Compound & Symmetry & System & Theory & Largest displacement magnitude among host-lattice atoms [angstrom] \\
\hline
2H-molybdenum diselenide & P63/mmc & neutral native Mo interstitial (Mo_i), simulation box of 24 atoms & rev-vdW-DF2 & 1.042 \\